Simulation summary

compound, system, method, remark, result
Ru(0001) with a quarter monolayer of atomic oxygen adsorbed at hcp hollows in a (2×2) arrangement, "Ru atom (in C10H9Ru; bonded to 10 C) of the adsorbed product of the step RuCp2 → C10H9Ru* + H* (RuCp2 dissociates at a C-H bond of a ring), at a coverage of 0.99/nm²", RPBE ΔSCF on r²SCAN+rVV10 geometries, "its lab check passed, but had no case like this; the product may have lower forms; less sure for a transition metal in a compound", "core-level Ru 3d5/2 binding energy (from the Fermi level, calibrated to one measured line) 280.07 eV; core-level Ru 3d5/2 binding-energy shift (relative to the substrate's own line) 0.08 eV"
CH2C adsorbed on Hf/N-terminated HfN(100), -, r²SCAN+rVV10//rev-vdW-DF2, the same calculation in rev-vdW-DF2 missed its lab check; the program warned about an electronic state, formation energy (against CH4(g) and H2(g)) 3.01 eV
interstitial N inside the layer in free-standing monolayer 2H-MoS2, -, r²SCAN+rVV10 with spin–orbit coupling, the same atoms are lower as another defect; such values missed their lab check, transition level above valence band (+1/0) 0.00 eV; transition level below conduction band (+1/0) 1.73 eV; transition level relative to the vacuum level (+1/0) -6.13 eV; transition level above valence band (0/-1) 1.37 eV; transition level below conduction band (0/-1) 0.36 eV; transition level relative to the vacuum level (0/-1) -4.76 eV
"free-standing HfO2 slab (parent phase: antipolar orthorhombic Pbca, orientation: (011), cation layers: 8)", "indices in the a, b, c = 10.0, 5.2, 5.0 Å setting, adsorbate-free", r²SCAN on r²SCAN+rVV10 geometries, not checked against measurements, surface energy (mean of both faces) 1.92 J/m²; energy relative to the bulk monoclinic (P21/c) phase 585.9 meV per cation; energy of the crystal that it was cut from relative to the bulk monoclinic (P21/c) phase 44.1 meV per cation; magnitude of the difference between its faces' vacuum levels 0.00 eV
cluster of 3 Sb atoms on graphene, "putative global minimum, unreacted with the surface", DFT (PBEsol), the same calculation in r2SCAN+rVV10 missed its lab check, binding energy per atom against isolated adatoms (positive if bound) 2.04 eV; energy to detach one atom as an isolated adatom 2.62 eV; binding energy per atom against free atoms (positive if bound) 2.09 eV
"CrCp2 adsorbed on hydroxylated α-Al2O3(0001), with 15.3 bridging OH per nm²", "intact molecule, surface coverage 0.73 nm^-2", r²SCAN+rVV10, -, shortest nonbonded distance from adsorbate H to surface O 2.27 Å; largest change in Cr-C bond length on adsorption 0.029 Å
amorphous Si3N4 with 4.3 NH2 and 4.3 NH per nm², "reaction N-H* + Ru(EtCp)2 → N-Ru(EtCp)* + EtCpH (Ru(EtCp)2 = bis(ethylcyclopentadienyl)ruthenium) at a full inhibitor layer of butanoic acid (bound by nPrCOOH + NH2* → C4H7O2* + NH3; 4.3 per nm²), 1.16 nm² cell", HSE06-D3(BJ)//r²SCAN+rVV10, "not checked against measurements; from a constrained structure, not a true saddle; its edge-sharing tetrahedra may be unusually reactive; one patch of a glass that a learned potential made; the slab has a lower form", "transition-state energy (relative to the separated reactants) 5.74 eV; activation barrier (from the adsorbed state) 6.56 eV; shift of the transition-state energy by the inhibitor (inhibited less uninhibited surface, each at its best site) 4.07 eV"
c-silicon, "(Sb(Si) + N(i)) complex, overall spin moment 1 μB when the defect charge is +1, 0 μB when it is 0", HISS + one-dimensional multiphonon theory with HSE06 coupling, "from an extrapolated curve; such values missed their lab check badly, and real capture can be far faster", direct multiphonon capture cross-section at 300 K (hole capture at charge 0) 8.9e-16 cm²
"fluorinated bixbyite In2O3(111), with 3.4 bridging F per nm²", "etch step HCl(g) → Cl (on 3 In) + H (on 1 O) (HCl splitting its H-Cl bond, starting over In and O), 1.78 nm² cell", r²SCAN+rVV10, not checked against measurements, adsorption energy before reaction (negative if bound) -0.43 eV; reaction energy (from the separated reactants to the product) -1.76 eV
gas-phase reaction BH3 → BH2 + H, -, PBE0-D3(BJ), not checked against measurements, reaction enthalpy at 298 K 423.9 kJ/mol; reaction entropy at 298 K and 1 bar 120 J/(mol K)
sinoite (disilicon dinitride oxide), As(N), DD-RSH-CAM, the host's gap may be too wide, transition level above valence band (+2/+1) 1.39 eV; transition level below conduction band (+2/+1) 6.72 eV; transition level above valence band (+1/0) 1.91 eV; transition level below conduction band (+1/0) 6.20 eV; transition level above valence band (0/-2) 6.65 eV; transition level below conduction band (0/-2) 1.46 eV
gaseous Ru(allyl)I(CO)2⁻, "doublet, anion of: (allyl)dicarbonyliodoruthenium", ωB97X-D3(BJ), -, Hirshfeld spin population on the I atom 0.11; Hirshfeld spin population on each carbonyl ligand 0.03